formula & space group & method & remark & formation energy per atom [eV per atom] \\
\hline
Zr$_{2}$PbO$_{3}$ & P$\bar{6}$m2 & r²SCAN & doubtful: it includes the strain energy of another functional's geometry & -2.32 \\